DFT results

[r²SCAN] Pt8Ag (P-31m): modulus of rigidity = 65.4 GPa, E = 180 GPa, negative ratio of transverse to axial strain = 0.38, mass density = 19.9 g/cm3, K = 250 GPa, A^U = 0.49
[r²SCAN] ordered Cd0.8Zn0.2S (R3m): modulus of rigidity = 18.8 GPa, E = 51.2 GPa, negative ratio of transverse to axial strain = 0.36, mass density = 4.64 g/cm3, K = 62.5 GPa, A^U = 1.2
[r²SCAN] NaGaCr2O8 (C2/m): modulus of rigidity = 30.5 GPa, E = 74.6 GPa, negative ratio of transverse to axial strain = 0.22, mass density = 3.43 g/cm3, K = 36.8 GPa, A^U = 1.6
[r²SCAN] ordered Sr0.5Ca0.5Ge (Pmc21): modulus of rigidity = 33.5 GPa, E = 81.1 GPa, negative ratio of transverse to axial strain = 0.21, mass density = 4.24 g/cm3, K = 46.3 GPa, A^U = 0.16
[r²SCAN] Mg2CoSn2 (P21/m): modulus of rigidity = 28.6 GPa, E = 73.7 GPa, negative ratio of transverse to axial strain = 0.29, mass density = 5.45 g/cm3, K = 57.1 GPa, A^U = 1.4
[r²SCAN] Ti4In2ON (P-3m1): modulus of rigidity = 81.0 GPa, E = 206 GPa, negative ratio of transverse to axial strain = 0.27, mass density = 6.56 g/cm3, K = 152 GPa, A^U = 0.17
[r2SCAN+rVV10] CrTa2SeS5 (Cm): modulus of rigidity = 26.8 GPa, E = 67.3 GPa, negative ratio of transverse to axial strain = 0.26, mass density = 6.17 g/cm3, K = 34.8 GPa, A^U = 4.8
[r2SCAN+U] CoCrF6 (P-1): modulus of rigidity = 43.9 GPa, E = 98.9 GPa, negative ratio of transverse to axial strain = 0.13, mass density = 4.03 g/cm3, K = 38.7 GPa, A^U = 2.8
[r²SCAN] Ag2Zn4Al3 (C2/m): modulus of rigidity = 27.9 GPa, E = 76.0 GPa, negative ratio of transverse to axial strain = 0.36, mass density = 6.55 g/cm3, K = 88.9 GPa, A^U = 1.3
[r2SCAN+U] Mg2Mn3O8 (Pmn21): modulus of rigidity = 72.5 GPa, E = 188 GPa, negative ratio of transverse to axial strain = 0.30, mass density = 4.29 g/cm3, K = 152 GPa, A^U = 0.96
[r²SCAN] Sr2Pt4AlGe3 (P-4m2): modulus of rigidity = 28.0 GPa, E = 77.5 GPa, negative ratio of transverse to axial strain = 0.38, mass density = 10.2 g/cm3, K = 109 GPa, A^U = 3.2
[r2SCAN+rVV10] ordered Ba0.5Sr0.5S (P63/mmc): modulus of rigidity = 28.6 GPa, E = 72.0 GPa, negative ratio of transverse to axial strain = 0.26, mass density = 4.06 g/cm3, K = 49.2 GPa, A^U = 0.14
[r²SCAN] Mg4Pd2Ag3 (P-3m1): modulus of rigidity = 21.5 GPa, E = 59.6 GPa, negative ratio of transverse to axial strain = 0.38, mass density = 6.91 g/cm3, K = 85.8 GPa, A^U = 17
[r²SCAN] LaTiVO6 (P3): modulus of rigidity = 50.0 GPa, E = 133 GPa, negative ratio of transverse to axial strain = 0.33, mass density = 4.79 g/cm3, K = 128 GPa, A^U = 1.7
[r²SCAN] B2 MgAu (Pm-3m): modulus of rigidity = 33.5 GPa, E = 89.7 GPa, negative ratio of transverse to axial strain = 0.34, mass density = 10.5 g/cm3, K = 92.5 GPa, A^U = 2.5
[r²SCAN] Ca3Zn4Si2 (C2/m): modulus of rigidity = 39.8 GPa, E = 95.7 GPa, negative ratio of transverse to axial strain = 0.20, mass density = 3.85 g/cm3, K = 47.4 GPa, A^U = 1.5
[r²SCAN] Pd7Cu3 (C2/m): modulus of rigidity = 52.7 GPa, E = 144 GPa, negative ratio of transverse to axial strain = 0.37, mass density = 11.1 g/cm3, K = 179 GPa, A^U = 1.5
[r²SCAN] NiAl2Cr3S8 (R3m): modulus of rigidity = 49.7 GPa, E = 127 GPa, negative ratio of transverse to axial strain = 0.28, mass density = 3.59 g/cm3, K = 95.3 GPa, A^U = 0.08
[r²SCAN] Bi3Al5O12 (Ia-3d): modulus of rigidity = 87.6 GPa, E = 225 GPa, negative ratio of transverse to axial strain = 0.28, mass density = 6.86 g/cm3, K = 174 GPa, A^U = 0.02
[r²SCAN] ScIn3S6 (P21/m): modulus of rigidity = 27.1 GPa, E = 72.1 GPa, negative ratio of transverse to axial strain = 0.33, mass density = 4.60 g/cm3, K = 68.4 GPa, A^U = 1.1
[r²SCAN] LaCuSb (P63/mmc): modulus of rigidity = 45.4 GPa, E = 112 GPa, negative ratio of transverse to axial strain = 0.24, mass density = 7.22 g/cm3, K = 70.9 GPa, A^U = 0.28
[r²SCAN] CaMgCu (Cmcm): modulus of rigidity = 21.6 GPa, E = 55.4 GPa, negative ratio of transverse to axial strain = 0.28, mass density = 3.11 g/cm3, K = 42.3 GPa, A^U = 0.77
[r²SCAN] LaScZn2Al2 (P-3m1): modulus of rigidity = 56.7 GPa, E = 136 GPa, negative ratio of transverse to axial strain = 0.20, mass density = 4.90 g/cm3, K = 73.6 GPa, A^U = 0.15
[r2SCAN+rVV10] C8H10K4O13 (C2): modulus of rigidity = 10.2 GPa, E = 27.3 GPa, negative ratio of transverse to axial strain = 0.34, mass density = 2.07 g/cm3, K = 28.0 GPa, A^U = 1.4
[r²SCAN] Ta6NbPd (Cmmm): modulus of rigidity = 54.6 GPa, E = 150 GPa, negative ratio of transverse to axial strain = 0.38, mass density = 15.3 g/cm3, K = 201 GPa, A^U = 0.04
[r²SCAN] La2Pd3AgGe4 (P-4m2): modulus of rigidity = 42.4 GPa, E = 113 GPa, negative ratio of transverse to axial strain = 0.33, mass density = 8.34 g/cm3, K = 110 GPa, A^U = 0.47
[r²SCAN] LaCoNi2 (R-3m): modulus of rigidity = 26.5 GPa, E = 72.9 GPa, negative ratio of transverse to axial strain = 0.38, mass density = 7.43 g/cm3, K = 97.2 GPa, A^U = 6.3
[r²SCAN] SrAg8Al4 (I4/mmm): modulus of rigidity = 31.3 GPa, E = 84.1 GPa, negative ratio of transverse to axial strain = 0.34, mass density = 7.44 g/cm3, K = 88.3 GPa, A^U = 0.98
[r²SCAN] Ba3Ir2Zn7 (I4/mmm): modulus of rigidity = 17.5 GPa, E = 46.9 GPa, negative ratio of transverse to axial strain = 0.34, mass density = 6.59 g/cm3, K = 47.0 GPa, A^U = 7.9
[r²SCAN] Ag5Cl5F2 (C2/m): modulus of rigidity = 8.7 GPa, E = 23.9 GPa, negative ratio of transverse to axial strain = 0.37, mass density = 5.05 g/cm3, K = 24.5 GPa, A^U = 2.8
[r²SCAN] Ag4InF7 (P-1): modulus of rigidity = 13.2 GPa, E = 36.0 GPa, negative ratio of transverse to axial strain = 0.37, mass density = 6.52 g/cm3, K = 33.3 GPa, A^U = 5.9
[r²SCAN] Mn3NiRh12 (P4/mmm): modulus of rigidity = 118 GPa, E = 302 GPa, negative ratio of transverse to axial strain = 0.28, mass density = 11.2 g/cm3, K = 226 GPa, A^U = 0.57